Calculated properties

MgSrF4 (space group I4_1/a) / HSE06 (remark: doubtful) / direction-averaged hole mass mh (harmonic mean) 3.671 mₑ